Calculated properties

non-crystalline HfO2 with 6.7 surface OH groups per square nanometer, reaction [I]* + Hf(NMe2)4 → NMe2* + [I]Hf(NMe2)3 (Hf(NMe2)4 = tetrakis(dimethylamido)hafnium) at a full inhibitor layer of iodoethane (bound by EtI → C2H5* + I*; 1.7 per nm²), less one molecule per cell,, cell footprint 1.19 nm² / r2SCAN+rVV10 (remark: not checked against measurements; from a constrained structure, not a true saddle; one patch of a glass that a learned potential made; the constraint may raise the top) / transition-state energy relative to the separated reactants -0.31 eV / Ea from the adsorbed state 1.25 eV
(111)-oriented CoSi2 with a bare surface ending in the atomic planes Si, Co, Si, I atom (bonded to Co and Si of the surface) of reacted HI (split into I (on Co and Si) and H (on Co)), adsorbate coverage of 0.91 per nm² / RPBE ΔSCF on r2SCAN+rVV10 geometries (remark: not checked against measurements; other products may be lower) / BE(I 3d5/2) + Φ(adsorbate-free surface) − BE(I 3d5/2, I bonded to H in HI gas) -3.11 eV
SiCl3OC(CH3)(CHC(CH3)(O))* → SiCl2OC(CH3)(CHC(CH3)(O))* + Cl* on the Si-terminated (011) surface of MnP-type RhSi (b < a < c) / harmonic transition-state theory on RPBE//rev-vdW-DF2 / log10 of the reverse reaction rate per site in s⁻¹ at unit coverages and 300 °C -5.5 / log10 of the reactive sticking probability at 300 °C -13.1
clean a-InGaZnO4 slab, Cl atom (bonded to Al) of intact adsorbed AlCl3, adsorbate coverage of 0.86 per nm² / r2SCAN ΔSCF on r2SCAN+rVV10 geometries (remark: not checked against measurements; one small patch, and a learned potential made the glass) / ΔEB(Cl 2p3/2) relative to Al-bonded Cl in AlCl3 gas -2.13 eV / initial-state contribution to the Cl 2p3/2 core-level shift relative to Cl bonded to Al in gas-phase AlCl3 -0.81 eV / screening contribution to the Cl 2p3/2 binding energy shift with respect to Cl bound to Al in gaseous AlCl3 -1.32 eV
Hf(NEt2)4 adsorbed on dried amorphous SiO2, with strained, exposed Si and 1.4 free OH per nm², undissociated, 0.34 molecules/nm² / ωB97M-V//r2SCAN+rVV10 (remark: the same calculation in r2SCAN+rVV10 missed its lab check; one small patch, and a learned potential made the glass; the surface is metastable, as it has a lower form; at best metastable, as a reacted form is lower in r2SCAN+rVV10) / energy of adsorption, negative when adsorption is favorable -1.70 eV
single Re atom on freestanding 1H-MoS2 monolayer with two adjacent S vacancies in the top S layer / RPBE on r2SCAN+rVV10 geometries (remark: the same calculation in r2SCAN+rVV10 missed its lab check; a lower state that displaces an atom of the sheet isn't counted) / energy at the most stable site relative to an adatom on the pristine sheet -3.17 eV
MgO, erbium at the magnesium position (Er_{Mg}), defect charge of +1 / r2SCAN + T-matrix (remark: not checked against measurements; the defect's scattering is probably a little low; a weak resonance can come from the cell's size) / frequency of resonant phonon scattering 3.8 THz
surface reaction C5H4(C2H5)* → cyclo[C(CHCH3)CHCHCHCH]* + H* on the (10-11) facet of Ru / RPBE//rev-vdW-DF2 (remark: not checked against measurements) / energy change of the surface reaction, each species adsorbed on its own -0.52 eV